Task: estimate the GGA-PBEsol result for the Co-Ga-Al compound Co₆Ga₅Al in Cmmm.
Answer: bulk modulus 200 GPa

Task: estimate the GGA-PBEsol result for the Zr-Ir-Ga compound Zr₃IrGa₅ in P6̄2m.
Answer: volume 17.0 Å³ per atom

Q: What does r²SCAN give for Ru substituting for Rh in NbRhNi2 in Pmmn (1 in 8)?
A: The substitution energy is 0.45 eV.

Task: estimate the r²SCAN result for a neutral missing P atom (next to 1 Co, 2 Fe and 1 P) in FeCoP₄ (iron cobalt phosphide) in P2/m (24-atom cell, from the pure elements) (remark: doubtful: it includes the strain energy of another functional's geometry).
Answer: defect formation energy 2.94 eV

Q: What does r2SCAN+rVV10 give for a neutral missing Ru atom in RuOsTe₄ (ruthenium osmium telluride) in P2/m (24-atom cell, from the pure elements) (remark: doubtful: it includes the strain energy of another functional's geometry)?
A: The defect formation energy is 2.21 eV.

Q: What does GGA-PBEsol give for a Ta-for-Nb substitution (site 1 of 2) in Nb₄B₂SnAs in P6̄m2 (1 in 16)?
A: The density of states within about 0.4 eV of the Fermi level is 0.350 states/eV per atom.

Task: estimate the LDA result for a (010) film of Y6N5F (about 10 Å thick ({110} on the underlying cubic axes)).
Answer: work function 3.17 eV

Q: What does HSEsol give for the (11-20) surface of MgCu2Se2 in R-3m (11.7 Å film)?
A: The computed smallest direct gap is 1.527 eV.

Task: estimate the HSE result for a Pt-for-Ta substitution in wolframite indium orthotantalate (1 in 4).
Answer: substitution energy 10.42 eV

Task: estimate the PBEsol+DMFT result for a neutral Co-on-Mo antisite in MoCo3 in I4/mmm (32-atom cell).
Answer: largest lasting moment of a d shell in the paramagnet 0.798 μB and largest instantaneous moment of a d shell 1.769 μB

Task: estimate the r²SCAN result for Zn substituting for Cu in NbCuAl2 in P4/mmm (1 in 8).
Answer: density of states within about 0.4 eV of the Fermi level 0.247 states/eV per atom

Task: estimate the HSE result for a Ni-for-Rh substitution in a sheet of RhSbS₃ (1 in 8) (remark: doubtful: it includes the strain energy of another functional's geometry).
Answer: substitution energy 0.27 eV

Task: estimate the LDA result for a neutral Ti-on-Sr antisite (site 1 of 2) in Sr3Ti2SnO9 in P-3m1 (30-atom cell) (remark: doubtful: the moment doesn't fit the electron count, so bands are partly filled on this k-mesh).
Answer: net spin moment of the cell 1.802 μB and largest spin moment on one atom 1.361 μB

Q: What does LDA give for AlInAsSb (100) in Pmmn (22.5 Å film) (remark: doubtful)?
A: The density of states within about 0.2 eV of the Fermi level is 0.372 states/eV per atom.

Task: estimate the MACE-MPA-0 (machine-learned potential) result for Ge₂SnSiO₈ in Imm2.
Answer: elastic Debye temperature 702.0 K

Task: estimate the MACE-MPA-0 (machine-learned potential) result for a neutral missing Zn atom (site 1 of 3) in La-Rh-Au-Zn compound La₂RhAu₃Zn₄ in P4̄m2 (30-atom cell, from the pure elements) (remark: doubtful: it relaxed to a cell whose proportions differ from the given one's by over 8%).
Answer: defect formation energy 0.82 eV

Task: estimate the r2SCAN+D3(BJ) result for a neutral missing Ti atom in titanium(IV) telluride in R3̄m (36-atom cell, Ti-rich).
Answer: defect formation energy 4.04 eV

Task: estimate the r2SCAN+rVV10 result for AgCl₄ (silver chloride) in C2/m.
Answer: density of states within about 0.4 eV of the Fermi level 0.424 states/eV per atom

Task: estimate the r2SCAN+D3(BJ) result for a Cd-for-Au substitution (11-fold site) in Au-Ag compound Au₄Ag₇ in P6̄m2 (1 in 16).
Answer: density of states within about 0.4 eV of the Fermi level 0.274 states/eV per atom

Q: What does rev-vdW-DF2+U give for a N-for-O substitution (site 1 of 3) in vanadia in Fdd2 (10% N)?
A: The net spin moment of the cell is 1 μB and the largest spin moment on one atom is 0.511 μB.

Q: What does MACE-MPA-0 (machine-learned potential) give for Zr₃SnO₈ (zirconium tin oxide) in Immm?
A: The energy of formation is -3.04 eV per atom.

Q: What does HSE give for Ti₃Zr₃GeSi₂ (101̄0) in P6̄2m (18.2 Å film) (remark: doubtful: it includes the strain energy of another functional's geometry)?
A: The surface energy is 2.55 J/m².

Q: What does HSE06+D3(BJ) give for a sheet of In3Ga5Se4S4 in Pm (1 layer) (remark: doubtful)?
A: The electron affinity is 3.80 eV.

Task: estimate the r²SCAN result for a Ga-for-Si substitution in Sr₅Ge₂Si in I4/mcm (1 in 4).
Answer: lattice constant a 8.147 Å, lattice constant c 15.90 Å, mean distance from the doped site to its 8 nearest neighbours 3.509 Å and change in volume per atom 0.839 %

Q: What does PET-OMat-S (machine-learned potential) give for Cd substituting for Ag in AgHg2GaS4 in I-42m (1 in 4)?
A: The substitution energy is -0.62 eV.

Task: estimate the r²SCAN result for the (100) facet of CsRb₂MgBr₅ (cesium rubidium magnesium bromide) in Immm (5.2 Å film).
Answer: computed smallest direct gap 4.461 eV

Q: What does rev-vdW-DF2 give for Hg substituting for In (site 3 of 4) in In4Sn3O12 in P1 (1 in 8)?
A: The net spin moment of the cell is 0.999 μB and the largest spin moment on one atom is 0.222 μB.

Q: What does GGA-PBEsol give for Ni2Ag2In5Bi in P3m1?
A: The volume is 20.6 Å³ per atom.

Task: estimate the optB86b-vdW result for a Ni-for-Al substitution (8-fold site) in Pd-Al compound Pd₅Al₃ in Pbam (1 in 12) (remark: doubtful: it includes the strain energy of another functional's geometry).
Answer: substitution energy 1.54 eV

Q: What does mBEEF give for a neutral missing S atom in Sc₂TeS in R3m (28-atom cell)?
A: The density of states within about 0.4 eV of the Fermi level is 0.466 states/eV per atom.

Task: estimate the GGA-PBEsol result for the Ta-Pt-Pd compound TaPt₂Pd in Pmmn.
Answer: bulk modulus 277 GPa

Task: estimate the HSE result for Ta₃MoN₄ (tantalum molybdenum nitride) in P2/m.
Answer: computed band gap 0.00 eV